Crystal, Space group, Case, Method, Remark, Thin-film resistivity at 295 K and 5 nm thickness [μΩ-cm], Thin-film resistivity at 295 K and 10 nm thickness [μΩ-cm], Thin-film resistivity at 295 K and 20 nm thickness [μΩ-cm]
CrB-type VB, -, "(010) top surface, current in that plane and perpendicular to [001], single crystal with fully diffuse surfaces", r2SCAN + a Boltzmann size-effect model, not checked against measurements; its bulk resistivity comes from a calculation that missed its lab check, 32.3, 23.3, 18.2
ScNi2Ga, Fm-3m, "(111) top surface, current in that plane and perpendicular to [10-1], single crystal with fully diffuse surfaces", r2SCAN + a Boltzmann size-effect model, not checked against measurements; its bulk resistivity comes from a calculation that missed its lab check, 34.2, 27.5, 24.3